compound & space group & case & method & result \\
\hline
TaN & P-62m & (10-10) surface, 16.5 Å film & PET-OMAD-S (machine-learned potential) & surface energy per unit area 2.50 J m⁻² \\
(11-20)-oriented trigonal InGa2SbAs2 surface & P3m1 & 8.4 Å slab & DFT-LDA & E_vac − E_VBM 4.95 eV \\